Computed values

r2SCAN with HSE06's shift run on amorphous Ta0.86La0.14Ox (remark: a learned potential made the glass) finished: calculated Tauc gap = 4.76 eV, index of refraction at 633 nm = 2.046